Task: estimate the LDA result for BaAg3Ge in I4mm.
Answer: E_form -0.25 eV/atom

Task: estimate the GGA-PBEsol result for LaCu2Ga in R-3m.
Answer: E_form -0.32 eV/atom

Q: What does r²SCAN+rVV10 give for K2CuAuO4 in Amm2 (remark: doubtful: it includes the strain energy of another functional's geometry)?
A: The E_form is -1.04 eV/atom.

Task: estimate the TPSS result for AgCu2Pt in P-6m2 (remark: doubtful: it includes the strain energy of another functional's geometry).
Answer: E_form 0.00 eV/atom